DFT results

LAK on r²SCAN geometries predicts that a Zn atom (bonded to 4 O; 3.79 Å from the defect) at an O vacancy holding one H (charge -1; as H on metal; the missing O was bonded to 2 Ga and 2 Zn; nearest metals Zn at 1.8 Å, Zn at 2.2 Å, Ga at 2.7 Å, Ga at 3.1 Å and Ga at 3.4 Å) in a-InGaZnO (In:Ga:Zn = 1:3:6) (remark: such values missed their lab check; a learned potential made the glass; it may ionize in a larger cell; metals trap two of the electrons, and in HSE06 such forms are almost never as stable as charge +1; the sign means little, as η is near 1) has a quadrupole coupling C_Q of ⁶⁷Zn of 20.6 MHz.
DFT-r2SCAN predicts that a Zn atom (neighbours O at 1.97, 2.02 and 2.12 Å; H at 1.61 Å; nearest metal Ga at 2.86 Å; 1.61 Å from the defect) at an O vacancy holding two H (charge 0; as two H on metals; the missing O was bonded to 1 Ga and 3 Zn; nearest metals Zn at 1.7 Å, Zn at 2.0 Å, Ga at 2.3 Å, Zn at 2.9 Å and Ga at 3.2 Å) in a-InGaZnO (In:Ga:Zn = 1:3:2) (remark: such values missed their lab check; a learned potential made the glass; the sign means little, as η is near 1) has a quadrupole coupling C_Q of ⁶⁷Zn of -21.8 MHz and a field-gradient asymmetry η of 0.96.
HSE06 on r²SCAN geometries gives a Zn atom (bonded to 4 O; to 5 O without the defect; 3.06 Å from the defect) at an O vacancy (charge 0; the missing O was bonded to 2 In and 2 Zn; nearest metals In at 1.3 Å, Zn at 2.1 Å, In at 2.4 Å, Zn at 3.1 Å and Zn at 3.1 Å) in a-InGaZnO (In:Ga:Zn = 2:1:3) (remark: such values missed their lab check; a learned potential made the glass) a quadrupole coupling C_Q of ⁶⁷Zn of -16.1 MHz.
DFT-r2SCAN predicts that a Zn atom (bonded to 4 O; 2.88 Å from the defect) at an O vacancy holding one H (charge -1; as H on metal; the missing O was bonded to 3 In and 1 Zn; nearest metals In at 1.6 Å, In at 2.0 Å, Zn at 2.1 Å, In at 2.7 Å and In at 3.4 Å) in amorphous In-Ga-Zn oxide (In:Ga:Zn = 5:1:3) (remark: such values missed their lab check; a learned potential made the glass; it may ionize in a larger cell; metals trap two of the electrons, and in HSE06 such forms are almost never as stable as charge +1; the sign means little, as η is near 1) has a quadrupole coupling C_Q of ⁶⁷Zn of 15.9 MHz and a field-gradient asymmetry η of 0.99.
LAK on r²SCAN geometries predicts that a Zn atom (neighbours O at 2.00, 2.06, 2.08, 2.15 and 2.15 Å; nearest metal Zn at 3.04 Å; 2.56 Å from the defect) at interstitial H (charge +1; as a hydroxyl; nearest metals In at 2.4 Å, In at 2.4 Å, Ga at 2.4 Å, Zn at 2.6 Å and Zn at 3.2 Å) in amorphous In-Ga-Zn oxide (In:Ga:Zn = 3:1:2) (remark: such values missed their lab check; a learned potential made the glass) has a quadrupole coupling C_Q of ⁶⁷Zn of -8.2 MHz and a field-gradient asymmetry η of 0.64.
LAK on r²SCAN geometries predicts that a Zn atom (bonded to 4 O at 1.87 to 2.12 Å) in amorphous GaZnO_x (Ga/Zn = 1/5) (quenched, defect-free, sample ID 7) (remark: such values missed their lab check; a learned potential made the glass) has a quadrupole coupling C_Q of ⁶⁷Zn of 25.6 MHz.
HSE06 on r²SCAN geometries predicts that a Zn atom (neighbours O at 1.93, 1.97 and 2.20 Å; H at 1.59 Å; nearest metal Zn at 2.78 Å; 1.59 Å from the defect) at an O vacancy with one H 2.2 Å away (charge -1; as H on metal; the missing O was bonded to 2 In and 1 Zn; the metals nearest to the vacant site are In at 1.6 Å, In at 1.8 Å, Zn at 2.3 Å, In at 3.2 Å and In at 3.3 Å) in amorphous InZnO_x (In/Zn = 1/1) (remark: such values missed their lab check; a learned potential made the glass; the structure isn't a minimum in HSE06; it may ionize in a larger cell; metals trap two of the electrons, and in HSE06 such forms are almost never as stable as charge +1) has a quadrupole coupling C_Q of ⁶⁷Zn of 34.0 MHz and a field-gradient asymmetry η of 0.49.
LAK on r²SCAN geometries gives a Zn atom (bonded to 4 O; 3.15 Å from the defect) at interstitial H (charge -1; as H on metal; nearest metals Zn at 1.6 Å, In at 1.9 Å, Zn at 2.2 Å, Zn at 3.1 Å and In at 3.2 Å) in amorphous InZnO_x (In/Zn = 1/5) (remark: such values missed their lab check; a learned potential made the glass; usually not the lowest form at this charge; includes a lasting rearrangement of the glass) a quadrupole coupling C_Q of ⁶⁷Zn of -11.9 MHz.
HSE06 on r²SCAN geometries predicts that a Zn atom (neighbours O at 1.93, 1.94, 1.99 and 2.05 Å; nearest metal Zn at 2.68 Å; 2.5 Å from the defect) at interstitial H (charge +1; as a hydroxyl; nearest metals Ga at 2.4 Å, Zn at 2.5 Å, Ga at 2.6 Å, Ga at 3.0 Å and Ga at 3.1 Å) in amorphous GaZnO_x (Ga/Zn = 2/1) (remark: such values missed their lab check; a learned potential made the glass; the sign means little, as η is near 1) has a quadrupole coupling C_Q of ⁶⁷Zn of -18.8 MHz and a field-gradient asymmetry η of 0.87.
LAK on r²SCAN geometries predicts that a Zn atom (bonded to 5 O at 1.96 to 2.13 Å) in amorphous In-Zn oxide (In:Zn = 1:3) (defect-free, quenched sample 7) (remark: such values missed their lab check; a learned potential made the glass; the sign means little, as η is near 1) has a quadrupole coupling C_Q of ⁶⁷Zn of 10.5 MHz.
HSE06 on r²SCAN geometries predicts that a Zn atom (bonded to 5 O; to 4 O without the defect; 2.33 Å from the defect) at an O vacancy holding one H (charge +1; as H on metal; the missing O was bonded to 1 In, 1 Ga and 1 Zn; nearest metals Ga at 1.8 Å, In at 2.1 Å, Zn at 2.3 Å, Ga at 3.1 Å and In at 3.7 Å) in a-InGaZnO (In:Ga:Zn = 3:2:1) (remark: such values missed their lab check; a learned potential made the glass) has a quadrupole coupling C_Q of ⁶⁷Zn of 19.4 MHz.
HSE06 on r²SCAN geometries gives a Zn atom (bonded to 4 O; 3.49 Å from the defect) at an O vacancy (charge +2; the missing O was bonded to 1 Ga and 3 Zn; nearest metals Ga at 2.2 Å, Zn at 2.7 Å, Zn at 2.8 Å, Zn at 2.8 Å and Zn at 3.1 Å) in amorphous GaZnO_x (Ga/Zn = 1/1) (remark: such values missed their lab check; a learned potential made the glass; includes a lasting rearrangement of the glass) a quadrupole coupling C_Q of ⁶⁷Zn of 16.9 MHz.
DFT-r2SCAN gives a Zn atom (bonded to 5 O; to 4 O without the defect; 3.60 Å from the defect) at an O vacancy holding one H (charge +1; as H on metal; the missing O was bonded to 1 In and 3 Zn; nearest metals Zn at 1.9 Å, Zn at 1.9 Å, In at 2.4 Å, Zn at 2.8 Å and In at 3.0 Å) in amorphous InZnO_x (In/Zn = 1/2) (remark: such values missed their lab check; a learned potential made the glass; includes a lasting rearrangement of the glass) a quadrupole coupling C_Q of ⁶⁷Zn of 17.3 MHz and a field-gradient asymmetry η of 0.32.
HSE06 on r²SCAN geometries gives a Zn atom (bonded to 4 O; 3.28 Å from the defect) at an O vacancy holding one H (charge +1; as H on metal; the missing O was bonded to 1 Ga and 2 Zn; nearest metals Ga at 1.8 Å, Zn at 2.1 Å, Zn at 2.8 Å, Zn at 3.2 Å and Zn at 3.3 Å) in a-InGaZnO (In:Ga:Zn = 1:1:4) (remark: such values missed their lab check; a learned potential made the glass) a quadrupole coupling C_Q of ⁶⁷Zn of -16.9 MHz.
LAK on r²SCAN geometries gives a Zn atom (bonded to 3 O; to 4 O without the defect; 1.63 Å from the defect) at an O vacancy with one H 3.9 Å away (charge -1; as H on metal; the missing O was bonded to 4 Zn; the metals nearest to the vacant site are Zn at 1.6 Å, Zn at 1.8 Å, Zn at 1.9 Å, Zn at 2.1 Å and Zn at 2.9 Å) in amorphous GaZnO_x (Ga/Zn = 1/2) (remark: such values missed their lab check; a learned potential made the glass; it may ionize in a larger cell; metals trap two of the electrons, and in HSE06 such forms are almost never as stable as charge +1) a quadrupole coupling C_Q of ⁶⁷Zn of -14.1 MHz.
HSE06 on r²SCAN geometries gives a Zn atom (neighbours O at 1.89, 2.00, 2.23 and 2.30 Å; H at 1.74 Å; nearest metal In at 3.11 Å; 1.74 Å from the defect) at an O vacancy holding one H (charge +1; as H on metal; the missing O was bonded to 4 In and 1 Zn; nearest metals Zn at 2.1 Å, In at 2.3 Å, In at 2.3 Å, In at 2.5 Å and In at 2.7 Å) in amorphous InZnO_x (In/Zn = 2/1) (remark: such values missed their lab check; a learned potential made the glass) a quadrupole coupling C_Q of ⁶⁷Zn of -28.6 MHz and a field-gradient asymmetry η of 0.62.